First-principles data

crystal  space group  functional  remark  formation energy [eV/atom]
C8H8BrNS2  P21  MACE-MPA-0 (machine-learned potential)  doubtful: it includes the strain energy of another functional's geometry  -0.1
chromium hafnium carbide Cr2Hf2C3  C2/m  RPA@r2SCAN  -  -0.6